Calculated properties

| compound | symmetry | functional | total magnetic moment per atom [μB/atom] |
|---|---|---|---|
| Ca<sub>4</sub>HfAs<sub>4</sub> | Pnma, #62 | r2SCAN meta-GGA | 0.0 |
| Na<sub>4</sub>Mn<sub>3</sub>SiO<sub>7</sub> | P3, #143 | r2SCAN+U | 0.0 |